{"compound": "interstitial oxygen in amorphous indium gallium zinc oxide (In:Ga:Zn = 3:1:2)", "system": "site whose relaxed q = 0 state is a peroxy group, bonds in Å: first O to Ga 1.86 and In 2.27, second O to Zn 2.02 and In 2.32", "method": "DD-PBE0", "remark": "a learned potential made the glass; not checked against measurements, and a related check on crystals missed; one site in one model", "(2-/0) level's depth below the conduction band minimum [eV]": 0.93}
{"compound": "amorphous indium gallium zinc oxide with an atomic ratio of In:Ga:Zn = 1:2:1", "system": "Ga atom (bonded to 5 O; 2.56 Å from the defect) at interstitial H (charge +1; as a hydroxyl; nearest metals Zn at 2.3 Å, In at 2.4 Å, Ga at 2.6 Å, In at 2.6 Å and Ga at 2.8 Å)", "method": "r2SCAN", "remark": "such values missed their lab check; a learned potential made the glass", "⁷¹Ga quadrupole coupling C_Q (eQV_zz/h) [MHz]": -27.5, "EFG asymmetry parameter η": 0.36}
{"compound": "bare Mo(110)", "system": "band of the bend of SiH bonded to four Mo (the higher in wavenumber of 2 such; one mode per cell) at the reacting site after the step SiH3* → SiH2* + H* (earlier: SiH4 dissociates at its bond to H), 1.1 nm² cell", "method": "rev-vdW-DF2", "remark": "such values missed their lab check in r2SCAN+rVV10; the product may have lower forms", "band position (harmonic approximation) [cm^-1]": 571}
{"compound": "CHC adsorbed on Al/Ru-terminated RuAl(110)", "method": "r2SCAN+rVV10//rev-vdW-DF2", "remark": "the same calculation in rev-vdW-DF2 missed its lab check; the slab's lower magnetic state isn't used", "formation energy with CH4(g) and H2(g) as reference states [eV]": 2.43}
{"compound": "amorphous Ga-Zn oxide (Ga:Zn = 5:1)", "system": "Ga atom (bonded to 4 O at 1.84 to 1.87 Å), defect-free, quenched sample 8", "method": "LAK on r2SCAN geometries", "remark": "such values missed their lab check; a learned potential made the glass", "⁷¹Ga quadrupole coupling C_Q (eQV_zz/h) [MHz]": 16.2}
{"compound": "gaseous Nb(iPr)F4", "system": "name: tetrafluoro(isopropyl)niobium", "method": "G0W0@ωB97X-D3(BJ)//ωB97X-D3(BJ)", "remark": "not checked against measurements", "binding energy of the occupied level numbered 7 from the HOMO, degenerate sets counted once [eV]": 14.9, "binding energy of the occupied level numbered 8 from the HOMO, degenerate sets counted once [eV]": 15.0, "binding energy of the occupied level numbered 9 from the HOMO, degenerate sets counted once [eV]": 15.5, "binding energy of the occupied level numbered 10 from the HOMO, degenerate sets counted once [eV]": 15.8, "binding energy of the occupied level numbered 11 from the HOMO, degenerate sets counted once [eV]": 15.8, "binding energy of the occupied level numbered 12 from the HOMO, degenerate sets counted once [eV]": 16.5}
{"compound": "reaction Rh(CH2CHCH2)(CO)* → Rh(CH2CHCH2)* + CO* on Si-terminated MnP-type RhSi(011) (axes b < a < c) precovered with 6.3 Cl per nm²", "system": "1.58 nm² surface supercell", "method": "RPBE//rev-vdW-DF2", "remark": "the barrier may be far too high, as the path may not begin at the reactant's lowest pose", "transition-state energy relative to the adsorbed reactant [eV]": 0.98, "reverse barrier referenced to the products adsorbed separately [eV]": 1.21}
{"compound": "interstitial H near the Si(001)/SiO2 interface", "system": "0.5 Å into the Si from interface 1, bonded to 1 O at charge +1, bonded to 1 Si at charge -1", "method": "r2SCAN", "remark": "one site in one model; its depth differs with its charge; the same calculation in HSE06 missed its lab check", "ε(+1/0) − E_VBM, Si [eV]": 0.35, "ε(0/-1) − E_VBM, Si [eV]": 0.66}